Computed values

| Formula | System | Functional | Remark | Iridium 4f7/2 electron binding energy below the Fermi level after calibration against a single experimental peak [eV] | Ir 4f7/2 chemical shift referenced to the substrate's own Ir 4f7/2 line [eV] | Ir 4f7/2 XPS shift due to initial-state effects, measured from the substrate's own peak [eV] | Ir 4f7/2 XPS shift due to final-state effects, measured from the substrate's own peak [eV] |
|---|---|---|---|---|---|---|---|
| Ir(111), with a quarter layer of O in fcc hollows (2×2) | surface Ir atom (bonded to H, O and 9 Ir; 1.2 Å below the adsorbate-free surface's top heavy atom; one of 2 alike) beside reacted trisilylamine (split into H4NSi3 (on Ir and O) and 5 × H (on Ir)), coverage 0.98 per nm² | r2SCAN ΔSCF on r2SCAN+rVV10 geometries | its lab check passed, but had no case like this; other products may be lower | 60.70 | -0.10 | -0.15 | 0.05 |